When tetragonal LaSc2Ga3 in P4/mmm (-1.6% biaxial strain in the (001) plane) is calculated with DFT-HSE06, the lowest zone-center optical phonon frequency (negative if imaginary) is 79.06 cm⁻¹.